pyrite-type cobalt ditelluride was studied in r2SCAN meta-GGA, where its density of states within about 0.4 eV of the Fermi energy equals 0.678 states/eV per atom.
Sc3Ni6ZnIn2 [Immm] was studied in HISS, where its density of states within about 0.4 eV of the Fermi energy equals 0.440 states/eV per atom and its mixing energy relative to ScNi2In and ScNi2Zn in the Fm-3m structure equals 7.543 meV per atom.
Within MS-PBEl, monoclinic Y5Sc3O4 (yttrium scandium oxide) [C2] is found to have a density of states within about 0.4 eV of the Fermi energy of 0.627 states/eV per atom and a mixing energy relative to Sc2O and Y2O in the I41/amd structure of 35.61 meV per atom.
rhombohedral VFe3O6 (vanadium iron oxide) [R3] was studied in BEEF-vdW (remark: not the ground state), where its density of states within about 0.4 eV of the Fermi energy equals 0.653 states/eV per atom, its spin polarization P close to the Fermi level equals -90.72 %, its maximum spin magnetic moment on a single atom equals 3.853 Bohr magnetons and its mixing energy relative to Fe2O3 and V2O3 in the R-3c structure equals -86.10 meV per atom.